## alpha-aluminum(III) oxide, N interstitial, lowest-energy configuration for each charge state
r2SCAN results
remark: not checked against measurements
relaxation volume (charge -1, Fermi level at the valence band top): 9.8 Å³
relaxation volume (charge -1, Fermi level at the conduction band bottom): 1.8 Å³
slope of the formation energy with tensile biaxial strain in the (001) plane (charge -1, Fermi level at the valence band top): -336 meV/%
slope of the formation energy with tensile strain under uniaxial stress along [100] (charge -1, Fermi level at the valence band top, minimum over orientations): -169 meV/%
slope of the formation energy with tensile strain under uniaxial stress along [100] (charge -1, Fermi level at the valence band top, maximum over orientations): -78 meV/%

## ferroelectric orthorhombic hafnium(IV) oxide, oxygen divacancy, charge +1, spin 1/2, on the O site with 3 Hf at a mean 2.10 Å and the O site with 4 Hf at a mean 2.18 Å, about C1 symmetry, nucleus: Hf with 5 O at 2.01 to 2.20 Å, 3.92 Å from the atom with the most spin
HSE06 results
remark: hardly checked against measurements for such a metal; the electron may be partly the host's own; the orbital term is left out, and may be large; the isotropic part lacks core polarization
principal ¹⁷⁷Hf hyperfine value (smallest in size): -18.4 MHz
principal ¹⁷⁷Hf hyperfine value (middle in size): -35.9 MHz
principal ¹⁷⁷Hf hyperfine value (largest in size): -41.5 MHz

## an isolated pair of neutral Cd and Tl atoms, lowest electronic state found, classical scattering by the repulsive part of the potential, by centre-of-mass energy
scalar-relativistic LDA results
remark: not checked against measurements
momentum-transfer cross section (at 100 eV): 5.82 Å²
momentum-transfer cross section (at 300 eV): 3.83 Å²
momentum-transfer cross section (at 1000 eV): 2.20 Å²
momentum-transfer cross section (at 3000 eV): 1.24 Å²

## clean (100)-oriented TiN surface, tricarbonyl(trimethylenemethane)ruthenium adsorbed on a full inhibitor layer of trichloro(propyl)silane (bound by Si(nPr)Cl3 → SiC3H7Cl2* + Cl*; 1.7 per nm²), less one molecule per cell,, 1.78 nm² surface unit cell
rev-vdW-DF2//r2SCAN+rVV10 results
remark: not checked against measurements; its electronic state is in doubt
molecular adsorption energy (negative if bound): -0.99 eV

## amorphous InGaZnO4 of low density (5.53 g/cm³), O atom (bonded to 2 In and 1 Ga at 1.83 to 2.18 Å), defect-free, quenched sample 7
r2SCAN with semicore states results
remark: such values missed their lab check; a learned potential made the glass
quadrupole coupling C_Q of ¹⁷O: 4.44 MHz

## amorphous SiO₂ with 4.1 OH/nm², functionalized by O-H* + MoO₂Br₂ → O-MoO₂Br* + HBr, H2 adsorbed, 1.45 nm² surface unit cell
r2SCAN+rVV10 results
remark: one patch of a glass that a learned potential made; the slab has a lower form
change in the cell's dipole moment on adsorption (positive if its positive end points outward): -0.07 e Å
zero-point correction to the adsorption energy: 0.06 eV
harmonic entropy of adsorption (250 °C, 1 bar): -77 J/(mol K)

## gas-phase reaction e + HfOI → HfO + I⁺ + 2e
PBE0-D3(BJ)//ωB97X-D3(BJ) results
remark: not checked against measurements; includes a large, rough spin-orbit shift
thermochemical threshold energy at 0 K: 13.35 eV

## clean C54-TiSi₂(001) surface, reaction MoO2Cl2 → MoOCl2* + O* at a full inhibitor layer of ethanol (bound by EtOH → C2H5O* + H*; 5.1 per nm²), 1.57 nm² supercell, gas pressure 10 Pa
transition-state theory on r2SCAN+rVV10 results
remark: not checked against measurements; from a constrained structure, not a true saddle; the inhibitors move aside, over an unknown barrier; the slab has a lower form; the top may be a constrained point on the way into the layer; with estimated vibrations
log10 of the prefactor of the reaction from the adsorbed state in s⁻¹ (400 °C): 12.1
log10 of the rate constant of the reaction from the adsorbed state in s⁻¹ (400 °C): 9.8

## Si/Ru(101̄5) adlayer system with atomic Si, 1.35 nm² surface supercell
optB88-vdW//rev-vdW-DF2 results
mean formation energy per adsorbate (14.8 per nm², against SiH4(g) and H2(g)): -1.07 eV

## single Li atom on freestanding GaSe monolayer with one Se vacancy in the top Se layer
RPBE on r2SCAN+rVV10 geometries results
remark: not checked against measurements
barrier to pass through the sheet from where it lands (from above): 0.93 eV
barrier to pass through the sheet from where it lands (from below): 1.07 eV

## GaAs(110) surface without adsorbates, reaction Mg(C5H5)2(g) → MgC5H5* + C5H5* (dissociative adsorption; MgC5H5 goes to the Ga atom and C5H5 to the As atom) at two top atoms that surface each other across a trough (bare Ga and bare As), surface cell area 1.35 nm²
r2SCAN+rVV10 results
length of the new Mg-Ga bond in the product: 2.65 Å
length of the new C-As bond in the product: 2.01 Å

## polar Pca2₁ phase of ZrO₂ with 6.25 cat.% La and 6.25 cat.% Ta, (001) thin film under -2% epitaxial strain, equal biaxial, one Zr₂₈La₂Ta₂O₆₄ SQS supercell, single-domain, Cartesian 1 along the longest lattice vector of the polar cell, 3 along +P with fluorite as the zero of polarization
PBEsol results
remark: not checked against measurements
elastic constant C44: 79 GPa
elastic constant C55: 85 GPa
elastic constant C66: 128 GPa

## monoclinic Hf₀.₅Zr₀.₅O₂ of space group P21/c doped with Al (3.12% of cation sites) and Y (3.12% of cation sites), compensated by vacancies on 1.56% of O sites, fully relaxed, single Hf₁₅Zr₁₅AlYO₆₃ SQS
r2SCAN+rVV10 results
effective coordination number of Y: 6.7
mean bond length of Y: 2.254 Å
effective coordination number of O: 3.4
mean bond length of O: 2.126 Å

## B substituting for Si at the coincidence interface of C54 TiSi2(001) with Ti-terminated TiN(111), substituting for Si 4.2 Å from the interface plane, one solute atom per 1.38 nm², matched at 7:19 surface cells, rotated by 4.2°, TiN strained by -3.1% and -3.6%, with a the shortest axis and c the longest
r2SCAN results
remark: not checked against measurements; an idealized interface, with no sites tried inside the TiN; the host has moments that may be an artifact; the interface was relaxed in a higher electronic state; the solute relaxes over 1 Å off that site
segregation energy from a substitutional site in bulk TiSi2 (negative if bound): -1.23 eV

## surface reaction WO₂Cl₂(ads) + SiH₃(ads) → WO₂Cl(ads) + SiH₃Cl(ads) on W(110)
RPBE//rev-vdW-DF2 results
remark: this method puts whole depositions too far uphill; a pose with a barely broken bond is lower
reaction energy (each species adsorbed separately): -0.23 eV

## surface reaction RhCl(PF₃)₂(ads) + Al(CH₃)₂(ads) → Al(CH₃)₂Cl(ads) + Rh(PF₃)₂(ads) on Rh(111)
RPBE//rev-vdW-DF2 results
remark: this method puts whole depositions too far uphill
reaction energy (each species adsorbed separately): -0.05 eV